Calculated properties

- HfO2 (space group Pca21), Y on Hf's site next to interstitial H, charge -1, spin 1/2, about C1 symmetry, nucleus: Hf with 7 O at 2.03 to 2.26 Å, 4.35 Å from the atom with the most spin: HSE (remark: this charge is never the stable one; the electron may be partly the host's own; the isotropic part lacks core polarization) isotropic ¹⁷⁷Hf hyperfine coupling a 17.8 MHz, axial ¹⁷⁷Hf hyperfine coupling b (A∥ = a + 2b) 0.89 MHz
- HfZrO4 (HZO) (space group #7), aluminum–titanium complex (AlHf–TiHf), polar orthorhombic phase, Hf and Zr in alternate (001) planes, charge -2, spin 1/2, about C1 symmetry, nucleus: Hf with 7 O at 2.01 to 2.32 Å, 3.77 Å from the atom with the most spin: HSE (remark: hardly checked against measurements for such a metal; the isotropic part lacks core polarization) isotropic ¹⁷⁷Hf hyperfine coupling a 1.75 MHz, axial ¹⁷⁷Hf hyperfine coupling b (A∥ = a + 2b) 0.21 MHz